DFT results

Within PBEsol, YIr3GaSi (C2/m, no. 12) is found to have a lowest zone-centre optical mode frequency of 48 1/cm, a maximum zone-center phonon frequency without the nonanalytic correction of 478 1/cm and a vibrational frequency of yttrium moving in phase with its own copies of 113 1/cm.

As4Te3S (C2/c, no. 15) was studied in r2SCAN+rVV10, where its lowest zone-centre optical mode frequency equals -32 1/cm and its highest optical phonon frequency for q → 0 including the nonanalytic term equals 347 1/cm.